Simulation summary

Task: estimate the ωB97M-V//ωB97X-D3(BJ) result for the gas-phase dissociation CoMe(CO)3⁻ → Co(CO)3 + CH3⁻ (remark: not checked against measurements; the double hybrid and the other functionals disagree).
Answer: ΔE_diss(0 K) 3.02 eV

Task: estimate the HSE06 ΔSCF on r2SCAN+rVV10 geometries result for an F atom (in F4Mo; bonded to Mo; one of 3 alike) of reacted MoF6 (split into F4Mo (on Al and O) and 2 × F (on Al)) on clean α-Al₂O₃(0001) (adsorbed at an areal density of 0.73/nm²) (remark: its lab check passed, but had no case like this; other products may be lower; less sure, as electrons probably drifted into a level that the hole pulls down).
Answer: BE(F 1s) relative to E_vac of the surface prior to adsorption (single-line experimental calibration) 690.16 eV

Task: estimate the ωB97M-V//r2SCAN+rVV10 result for a full inhibitor layer of butanethiol (bound by BuSH + NH2* → C4H9S* + NH3) on (101) face of α-cristobalite (SiO₂) bearing 4.9 NH₂ groups per square nanometer (supercell area 1.63 nm², surface density 4.9 molecules per nm²) (remark: r2SCAN+rVV10 missed its lab check on layers' densities and losses; the slab has a lower form; this layer may not form).
Answer: mean per-molecule reaction energy (ΔE) -0.26 eV and ΔE for re-adding the most weakly bound molecule to the layer -0.37 eV

Task: estimate the ωB97M-V/C-PCM//B3LYP-D4 result for the aqueous cleavage of the Ge-Ge bond of GeH3-GeH3 (a cluster model of germanium) by OH⁻ (with 3 extra water molecules treated explicitly, 1 mol L⁻¹ etchant, direct pathway involving no adduct) (remark: this method missed its lab check; ωB97M-V's barriers for Ge and SiGe are far above those from measured etch rates).
Answer: activation free energy at 25 °C (largest rise from the reactants or any earlier minimum) 92.6 kJ mol⁻¹ and log10 of the per-bond transition state theory rate in s⁻¹ at 25 °C in 1 M etchant -3.4

Task: estimate the DD-r2SCAN result for a Mn atom occupying a Si lattice site (Mn_Si) in 3C-SiC (energetically preferred configuration in each charge state) (remark: not checked against measurements).
Answer: Ω_rel for q = -1 with E_F at the valence-band maximum 5.1 Å³, defect relaxation volume in charge state -1 at E_F = E_CBM 5.5 Å³, lowest (most negative or least positive) strain derivative of the formation energy among defect orientations, (001) biaxial tension, charge state -1, Fermi level at the valence band maximum -182 meV/%, (dE_f/dε_∥)_max over orientations, (001) biaxial strain, tension positive, q = -1, E_F = E_VBM -61 meV/%, minimum ∂E_form/∂ε over orientations, uniaxial tension along [110] with lateral relaxation, charge state -1, Fermi level at E_v -97 meV/% and formation energy change per unit tensile strain under [110] uniaxial stress, highest value over orientations, q = -1, E_F at the valence band maximum -32 meV/%

Task: estimate the transition-state theory on rev-vdW-DF2//r2SCAN+rVV10 result for the reaction Hf(NMe2)4 → Hf(NMe2)3* + NMe2* (Hf(NMe2)4 = tetrakis(dimethylamido)hafnium) at a full inhibitor layer of CF3COOH (bound by CF3COOH → C2O2F3* + ½ H2; 6.3 per nm²), less one molecule per cell, on Ru (0001), bare (supercell area 1.57 nm², p_gas = 10 Pa) (remark: not checked against measurements; the adsorbed precursor is ionized, so this holds only at about one per cell; the inhibitors move aside, over an unknown barrier; with estimated vibrations).
Answer: decadic logarithm of the rate coefficient in s⁻¹ for reaction out of the adsorbed state at 250 °C -11.8

Task: estimate the HSE06 result for an N vacancy near the interface of Si3N4 on Si(111) (3.6 Å into the amorphous Si3N4 from interface 2, at a site bonded to 3 Si) (remark: one site in one model; the carrier is trapped on other atoms nearby).
Answer: net spin magnetic moment in charge state 0 1 μB, d_min(Si–Si) across the vacancy, q = 0 2.58 Å and highest Hirshfeld atomic spin density, on Si, q = 0 0.43 μB

Q: What does PBEsol give for nickeline (NiAs) (P6₃/mmc, hexagonal) (structure optimized with r2SCAN) (remark: the lattice has imaginary phonons at 295 K in one or more functionals)?
A: The specific Sharvin conductance, (0001) plane is 1.01 ×10¹⁵ S/m², the specific Sharvin conductance, (101̄0) plane is 0.907 ×10¹⁵ S/m², the specific Sharvin conductance, (112̄0) plane is 0.932 ×10¹⁵ S/m² and the specific Sharvin conductance, (101̄1) plane is 0.922 ×10¹⁵ S/m².

Task: estimate the r2SCAN+rVV10 result for a C atom (bonded to 3 H and N; one of 10 alike) of intact adsorbed Ta(NMe2)5 on Si(100)-(2×1):H,OH with one of each on every dimer and all OH along the same edge of the row (adsorbed at an areal density of 0.85/nm²).
Answer: shortest C–H bond 1.09 Å, maximum C–H bond length 1.10 Å, interatomic distance between bonded C and N atoms 1.45 Å and z − z(top heavy atom of the adsorbate-free surface) 3.3 Å

Task: estimate the transition-state theory on HSE06-D3(BJ)//r2SCAN+rVV10 result for dichlorobis(cyclopentadienyl)hafnium adsorbed on a full inhibitor layer of bis(dimethylamino)dimethylsilane (bound by SiMe2(NMe2)2 + H* → SiC4H12N* + C2H7N; 1.7 per nm²) on amorphous HfO2 with 6.7 OH per nm² (1.19 nm² cell) (remark: not checked against measurements; one patch of a glass that a learned potential made; with estimated vibrations).
Answer: Arrhenius parameter E_a of molecular desorption at 250 °C 0.73 eV, lg(k_des/s⁻¹), molecular desorption, T = 150 °C 8.9, lg(k_des/s⁻¹), molecular desorption, T = 250 °C 10.6 and lg(k_des/s⁻¹), molecular desorption, T = 350 °C 11.7

Task: estimate the r2SCAN result for an O atom (bonded to 4 Zn; 3.93 Å from the defect) at interstitial H (charge +1; as a hydroxyl; nearest metals Zn at 2.5 Å, Zn at 2.7 Å, Zn at 2.8 Å, Ga at 2.8 Å and Ga at 3.1 Å) in amorphous gallium-zinc oxide (1:2 Ga:Zn) (remark: not checked against measurements; a learned potential made the glass; includes a lasting rearrangement of the glass; without the cell's charged background, about 0.2 eV higher per unit of positive charge; with the core hole its sign may differ).
Answer: initial-state contribution to the O 1s binding energy shift from the average over O atoms in the defect-free film 0.03 eV and initial-state O 1s core-level binding energy shift relative to the same atom in the defect-free structure 0.09 eV

Q: What does HSE06 give for a Si atom occupying a Sn lattice site (Si_Sn) in rutile SnO₂ (charge +1, spin 1/2, about C2v symmetry, nucleus: Sn with 6 O at 2.06 to 2.11 Å, 4.85 Å from the atom with the most spin) (remark: the isotropic part lacks core polarization)?
A: The a_iso(¹¹⁹Sn) is 8.08 MHz and the axial component b of the tin-119 hyperfine tensor (A∥ = A_iso + 2b) is 0.36 MHz.

Task: estimate the optB88-vdW//rev-vdW-DF2 result for the surface reaction MoO₂(CH₃)Cl(ads) + H(ads) → MoO₂Cl(ads) + CH₄(ads) on Mo(321) (remark: this method puts whole depositions too far uphill).
Answer: reaction energy with each species adsorbed separately 0.17 eV

Task: estimate the HSE06 on r2SCAN geometries result for a Zn atom (neighbours O at 1.91, 1.98, 2.01 and 2.09 Å; nearest metal Zn at 3.11 Å; 2.3 Å from the defect) at an O vacancy (charge +2; the missing O was bonded to 2 In and 1 Zn; nearest metals In at 2.0 Å, In at 2.1 Å, Zn at 2.3 Å, Ga at 3.1 Å and Zn at 3.2 Å) in reduced-density amorphous InGaZnO₄ (ρ = 5.24 g cm⁻³) (remark: such values missed their lab check; a learned potential made the glass; includes a lasting rearrangement of the glass).
Answer: C_Q (e²qQ/h) of ⁶⁷Zn 19.8 MHz and asymmetry parameter of the nuclear quadrupole interaction 0.59

Task: estimate the transition-state theory with Eckart tunneling on r2SCAN-D4//ωB97X-D3(BJ) result for the gas-phase reaction Ru(chd)(CO)2 + Si(NH2)(OSiH3)3 → RuH(NHSi(OSiH3)3)(chd)(CO)2 (second reactant: a molecular model of an amino group on oxide; surface modeled: silicon oxynitride; chd: 1,3-cyclohexadiene) (remark: not checked against measurements; the pair has a much lower bound form, so the molecule may stay on the site instead).
Answer: log₁₀ of the second-order rate constant (cm³ molecule⁻¹ s⁻¹) in the infinite-pressure limit at 100 °C -25.9, log₁₀ of the second-order rate constant (cm³ molecule⁻¹ s⁻¹) in the infinite-pressure limit at 200 °C -24.2, log₁₀ of the second-order rate constant (cm³ molecule⁻¹ s⁻¹) in the infinite-pressure limit at 300 °C -23.1 and log₁₀ of the second-order rate constant (cm³ molecule⁻¹ s⁻¹) in the infinite-pressure limit at 400 °C -22.3

Task: estimate the HSE06 on r2SCAN geometries result for an O atom (bonded to 2 Ga and 1 Zn at 1.86 to 1.90 Å) in In-Ga-Zn oxide (amorphous, 1:3:2 metal atomic ratio) (quenched sample no. 3, free of defects) (remark: such values missed their lab check; a learned potential made the glass).
Answer: ¹⁷O QCC (C_Q) 6.36 MHz

Q: What does PBEsol on rescaled r2SCAN geometries give for boron trapped by the nickel vacancy in NiSi (Pnma, orthorhombic) (boron with 4 Si and 1 Ni in its coordination shell) (remark: not checked against measurements)?
A: The ZPE-uncorrected E_bind(B_i–vacancy) with attraction taken as positive is 0.98 eV and the zero-point-corrected vacancy binding energy E_bind of interstitial B (ZPE from r2SCAN, positive when binding is favorable) is 0.97 eV.

Q: What does ωB97M-V/SMD//B3LYP-D4 give for the reaction of HF with SiF₃–OSi(OH)₂F (model compound for SiO₂) that cleaves the Si–O linkage in aqueous solution (with 3 extra explicit water molecules and 1 M etchant, via an associative route) (remark: this method missed its lab check)?
A: The reactant-complex free energy at 25 °C, referenced to the free reactants is 17.2 kJ mol⁻¹, the G_rel of the Si–F bond-forming, H-transfer transition state TS1 (25 °C, zero at separated reactants) is 21.4 kJ mol⁻¹, the G_rel of the 1st intermediate (adduct, T = 25 °C, referenced to separated reactants) is -7.4 kJ mol⁻¹, the Gibbs free energy ΔG at 25 °C of the second transition state, in which the Si–O bond forms and hydrogen is transferred, referenced to infinitely separated reactants is 8.9 kJ mol⁻¹, the ΔG(separated reactants → adduct Int2) at 25 °C is 0.3 kJ mol⁻¹ and the free energy of adduct intermediate IM3 with respect to the isolated reactants at 25 °C is -6.2 kJ mol⁻¹.

Task: estimate the ωB97M-V/SMD//B3LYP-D4 result for the aqueous cleavage of the Ga-As bond of GaCl2(H2O)-AsH2 (a cluster model of GaAs) by H3PO4 (3 further explicit waters, etchant at 1 mol/L, a path on which the metal first binds the new group) (remark: this method missed its lab check; includes the metal's uptake of water; the metal may hold too few waters).
Answer: electronic energy change on forming the reactant complex from the isolated reactants -56.1 kJ mol⁻¹, relative electronic energy of TS1 (Ga–O bond forming, separated reactants = 0) -29.4 kJ mol⁻¹, electronic energy ΔE of intermediate 1 (bond unbroken, new ligand other than H₂O on the metal centre) with respect to the free reactants -77.3 kJ mol⁻¹, ΔE_elec of transition state TS2 (2-fold H transfer) vs. separated reactants -16.6 kJ mol⁻¹, electronic energy change from separated reactants to the second intermediate, in which the metal has gained a ligand other than water and the bond is still intact -52.5 kJ mol⁻¹ and electronic energy of TS3 (Ga-As bond cleavage) relative to the separated reactants -51.0 kJ mol⁻¹

Task: estimate the B2GP-PLYP-D3(BJ)//ωB97X-D3(BJ) result for gaseous Co(O)H2⁻ (triplet, anion of: dihydridooxocobalt) (remark: a ground state's spin is unsure; spin-contaminated).
Answer: electronic energy of the quintet relative to the triplet -0.80 eV

Q: What does PBEsol give for (Ta, N)-codoped Pbcn HfO₂ with 6.25% of the cations replaced by Ta and 3.12% of the anions by N (fully relaxed, single Hf₃₀Ta₂O₆₂N₂ SQS) (remark: not checked against measurements)?
A: The energy relative to the polar orthorhombic Pca2_1 phase is 54.6 meV per formula unit.

Task: estimate the HSE06+rVV10 on r2SCAN+rVV10 geometries result for one Na atom adsorbed on suspended graphene with an SW(55-77) defect (remark: the same calculation in r2SCAN+rVV10 missed its lab check).
Answer: −ΔE_ads at the most stable site, relative to the free atom 1.22 eV, saddle-point energy for permeation relative to the free atom 7.86 eV, relative energy of the deepest site (zero: adatom on pristine sheet) -0.42 eV and E_TS for penetration vs. adatom on the pristine sheet 8.65 eV

Task: estimate the PBEsol on r2SCAN+rVV10 geometries result for substitutional Ti on the Zn site at the 180° domain wall lying in the (213̄0) plane of wurtzite ZnO (IDB*, kink density 1 per 2.5 cells, wall displacement via kink migration, charge +2, wall coverage one defect per 89 Å²) (remark: not checked against measurements; uncorrected for its images' field, which can attract the wall).
Answer: energy barrier for the domain wall to step through the defect in the easier direction 0.191 eV, activation energy of the single wall step that crosses the defect, taken in the harder direction 0.197 eV, overall energy barrier for the domain wall to pass the defect, easier direction 0.630 eV and overall energy barrier for the domain wall to pass the defect, harder direction 0.630 eV

Q: What does LAK ΔSCF on r2SCAN geometries give for an O atom (bonded to 3 Hf at 2.11 to 2.25 Å and 2 Ru at 2.22 to 2.42 Å; 1.9 Å into the amorphous HfO2 from the electrode's outer plane) in a stack of amorphous HfO₂ layer contacted on both sides by Ru(0001) (remark: atoms' shifts narrowly missed their lab check; one small model of the interface; the stack has a lower, rebuilt form; the shift's zero is unsure by a few tenths of an eV)?
A: The O 1s CLS vs. mean BE in a-HfO₂ at 3–5.5 Å from the metal is 0.48 eV.

Task: estimate the r2SCAN-D4/SMD//B3LYP-D4 with no outer waters result for the aqueous conversion of [Cu(C2H4N4)(OH)(H2O)3]⁺ (square pyramidal, doublet, ligand bound by 1 ring N, protonated at ring N) to [Cu(C2H3N4)(H2O)4]⁺ (square pyramidal, doublet, ligand bound by 1 ring N) (balanced by liquid water; ligand, in any protonation state: 3-amino-1,2,4-triazole) (remark: not checked against measurements).
Answer: standard Gibbs free energy change at 25 °C 12.9 kJ mol⁻¹

Task: estimate the r2SCAN+rVV10 result for a 180° wall with an (100) wall plane in the polar o-phase (Pca2_1) of Hf₀.₅Zr₀.₅O₂ (with the tetragonal pattern kept and the polar layers shifted by half a cell, cations ordered in planes that alternate along c) (remark: not checked against measurements).
Answer: calculated bandgap (of a single domain, on the supercell's k-mesh) 4.51 eV, calculated bandgap (with the walls, on the supercell's k-mesh) 4.49 eV, E_VBM − E_VBM(single domain) 0.00 eV and conduction band edge relative to a single domain's -0.02 eV

Task: estimate the r2SCAN+rVV10 result for a 3-atom Ir cluster on TiN(111), with a full layer of O in the places of the next N, and H on one O in three (remark: an idealized termination; this method missed its lab check; reactions weren't searched for, so a lower one may exist).
Answer: energy of a surface-bond-breaking form relative to the ground-state intact form -2.50 eV

Q: What does scalar-relativistic ωB97M-V give for an isolated He⁰–V⁰ atom pair (lowest-energy state found, with respect to the isolated atoms) (remark: not checked against measurements)?
A: The E_int at R = 0.05 Å is 9301.4 eV, the E_int at R = 0.07 Å is 5908.5 eV, the E_int at R = 0.1 Å is 3508.7 eV, the E_int at R = 0.125 Å is 2480.7 eV, the E_int at R = 0.15 Å is 1847.6 eV and the E_int at R = 0.2 Å is 1125.4 eV.

Task: estimate the r2SCAN+rVV10 result for antipolar Hf₀.₅Zr₀.₅O₂ (orthorhombic, Pbca, No. 61) with cation-site occupancies of 3.12% La and 3.12% Ga and a compensating O-site vacancy fraction of 1.56% (fully relaxed, single Hf₁₅Zr₁₅LaGaO₆₃ SQS).
Answer: effective coordination number of gallium 5.5, mean bond distance of Ga to its bonded neighbours 2.017 Å, effective coordination number of oxygen 3.4 and mean bond distance of O to its bonded neighbours 2.135 Å

Task: estimate the ωB97M-V//ωB97X-D3(BJ) result for gaseous Rh(CNMe) (name: (methyl isocyanide)rhodium) (remark: not checked against measurements; unsure, as CCSD(T) disagrees).
Answer: vertical electron affinity -0.06 eV, EA_adiab 0.39 eV and first VDE of the corresponding monoanion 0.85 eV

Task: estimate the HISS result for a regular Zn-O bond near the interface of amorphous Al2O3 on amorphous InGaZn4O7 (0.1 Å into the amorphous InGaZn4O7 from interface 2, total charge 0, reaction: Zn-O + H2O → Zn-OH + H-O) (remark: one path at one site in one model; the bonds that change differ from those named; an end point may not be fully relaxed; more than one step, with one saddle converged; not checked against measurements).
Answer: ΔE‡ (forward) 1.02 eV

Q: What does ωB97M-V/C-PCM//B3LYP-D4 give for the aqueous cleavage of the Sn-O bond of Sn(OH)3-OSn(OH)3 (a cluster model of SnO2) by acid hydrolysis with H3O⁺ (3 further explicit waters, etchant at 1 mol/L, hydrolysis) (remark: this method missed its lab check; the change with temperature is unreliable; the metal has fewer neighbors than in many solids, so may react far more easily than its film; the metal may hold too few waters; ωB97M-V's barriers on metals are below measured ones; forms with a further bridge, which can be much lower, were left out)?
A: The log10 of the per-bond transition state theory rate in s⁻¹ at 80 °C in 1 M etchant is 4.7 and the log10 of the per-bond transition state theory rate in s⁻¹ at 160 °C in 1 M etchant is 6.1.